- LaCu2Ni3 (P6/mmm): SG4 density of states N(E) averaged over approximately E_F ± 0.2 eV 0.584 states/eV per atom
- Nb3Ni2 (#139): HSE06 hybrid DFT volume 14.7 Å³ per atom
- ScAgSe2 (P3m1): GGA-PBEsol E_form -1.06 eV/atom
- Ba4SbAs3O14 (C2/m): r²SCAN+D3(BJ) average high-frequency dielectric constant 4.393, direction-averaged n(0) 2.096
- Pb4ZnSSe4 (#160): HSE06 hybrid DFT theoretical E_g 1.20 eV
- hexagonal diamond (carbon): HSE06 hybrid DFT theoretical min. direct gap 6.354 eV; vs expt.: C (diamond, Fd-3m): smallest direct gap = 7.4 eV (298 K)
- CsLuS2 (P63/mmc): r2SCAN meta-GGA (remark: without LO-TO splitting) highest optical phonon frequency at Γ 289 1/cm
- L12 Ni3Co (Pm-3m): vdW-DF-cx density of states N(E) averaged over approximately E_F ± 0.4 eV 1.423 states/eV per atom, spin polarisation in the vicinity of the Fermi level -72.65 %, largest local magnetic moment (spin contribution) 1.670 Bohr magnetons; vs expt.: Ni3Co (Fm-3m): ordered moment = 1.9 μB (for Co, neutron diffraction)
- SrAu2Te2 (#164): DFT-LDA volume 27.7 Å³ per atom
- BaSrCa2P2O (#107): r2SCAN meta-GGA (remark: without LO-TO splitting) highest optical phonon frequency at Γ 382 1/cm
- Be2SbN3 (#36), at 10 GPa: DD-RSH-CAM theoretical E_g 3.90 eV
- CdZn4S2Te3 (R3m): MACE-MPA-0+D3(BJ) (machine-learned potential) E_form -0.51 eV/atom
- cubic Laves phase NbCr2, +2.4% uniaxial strain along [110], other dimensions held: HSE06 hybrid DFT (remark: without LO-TO splitting) highest optical phonon frequency at Γ 397 1/cm
- ordered MgS0.2Te0.8 (#82): r2SCAN meta-GGA density 3.534 g cm⁻³, mean nearest-neighbor separation 2.635 Å, lattice parameter along the a axis 9.954 Å, lattice constant c 6.298 Å, average nearest-neighbor distance at the 4-coordinate Mg site 2.732 Å
- HfGaAl (#129): GGA-PBEsol (remark: without LO-TO splitting) highest optical phonon frequency at Γ 336 1/cm
- ordered Cd0.2Hg0.8Se0.4Te0.6 (#119): HSE06 hybrid DFT E_form -0.35 eV/atom